Simulation summary

crystal & symmetry & method & calculated bandgap [eV] \\
\hline
AlAuF$_{8}$ & C2/m, monoclinic & r2SCAN+rVV10 & 1.94 \\